Crystal & Case & Functional & Remark & Result \\
\hline
clean W(110) & surface W atom (bonded to 10 W, and to C of the adsorbate; level with the adsorbate-free surface's top heavy atom; one of 2 alike) beside intact adsorbed benzaldehyde, coverage 0.88 per nm² & r²SCAN+rVV10 & - & shortest bond length W-W 2.68 Å; longest bond length W-W 3.17 Å; bond length W-C (to the adsorbate) 2.49 Å \\
hydroxylated α-cristobalite SiO$_2$(101) with 4.9 single silanols per nm² & reaction O-Fe(iPr-amd)* + HCOOH → O-Fe(O2CH)* + HiPr-amd (co-reactant's ligand exchange; following O-H* + Fe(iPr-amd)2 → O-Fe(iPr-amd)* + HiPr-amd; the grafted Fe is bonded to one O and one OH of the surface; iPr-amd = N,N'-diisopropylacetamidinato), 1.63 nm² cell & rev-vdW-DF2//r²SCAN+rVV10 & not checked against measurements & adsorption energy before reaction (negative if bound) -0.68 eV; reaction energy (from the separated reactants to the separated products) 0.14 eV; reaction energy (from the separated reactants to the separated products, at the best site found) -0.06 eV; reaction energy (from the separated reactants to the adsorbed products, before desorption) -1.06 eV; desorption energy of the gaseous product 1.20 eV \\